single adatom of W on Mo(110) with one quarter of its top-layer sites taken by Ir
functional: PBEsol
remark: not checked against measurements; the added element's arrangement is assumed
minimum activation energy for surface diffusion by hopping: 1.373 eV
surface exchange barrier: 1.659 eV

single Ag atom adsorbed on the bare (-111) surface of monoclinic ZrO2
functional: rev-vdW-DF2
remark: the same calculation in r2SCAN+rVV10 missed its lab check on barriers; the search for paths was incomplete
minimum activation energy for surface diffusion by hopping: 0.240 eV

isolated Co adatom on one Ir layer pseudomorphic with Rh(111)
functional: RPBE
remark: not checked against measurements; the added element's arrangement is assumed
minimum activation energy for surface diffusion by hopping: 0.194 eV

single Ag adatom on diamond(111):H with every top C atom bearing one H
functional: PBEsol
remark: the same calculation in r2SCAN+rVV10 missed its lab check on barriers; a barrier under about 0.01 eV isn't resolved
minimum activation energy for surface diffusion by hopping: 0.007 eV

single Ir adatom on Au(111) with both in-plane lattice constants reduced by 3%
functional: r2SCAN+rVV10
remark: not checked against measurements; functionals disagree on its spin
minimum activation energy for surface diffusion by hopping: 0.159 eV
surface exchange barrier: 0.614 eV

one B adatom on a bare (010)-oriented NiSi surface (Pnma cell with its shortest axis along b)
functional: RPBE
remark: the same calculation in r2SCAN+rVV10 missed its lab check on barriers; it lies within the top layers, so is no ordinary adatom; probably depends on the cell's size; the thin slab distorts; the surface is metastable, as it has a lower form
minimum activation energy for surface diffusion by hopping: 0.977 eV
hopping barrier in the direction with the second-lowest diffusion barrier: 1.194 eV

a single Hf adatom on bare β-Mo2N(001)
functional: RPBE
remark: the same calculation in r2SCAN+rVV10 missed its lab check on barriers
minimum activation energy for surface diffusion by hopping: 0.726 eV

a single Mg adatom on Pd(100)
functional: r2SCAN+rVV10
remark: this method missed its lab check on barriers; the slab's magnetism may be an artefact
minimum activation energy for surface diffusion by hopping: 0.648 eV
surface exchange barrier: 1.117 eV